Calculated properties

## rock-salt AgF (Fm-3m), r2SCAN structure
r2SCAN meta-GGA results
remark: its Fermi surface is small, so slight doping could change this greatly; it has a gap, or nearly one, in some functional, so may be no metal; the lattice has imaginary phonons at 295 K in one or more functionals
average Fermi velocity: 2.29 ×10⁵ m/s

## bicrystal of bcc Mo with interstitial O at the asymmetric Σ33 33.6° boundary (2̄ 1̄3 5)∥(3̄ 3̄ 2), MLIP stability rank 1/90 (rank 1 most stable), solute coverage 0.72 atoms/nm²
r2SCAN meta-GGA results
remark: not checked against measurements
E_seg relative to the most stable site in bulk Mo (negative if bound): -2.56 eV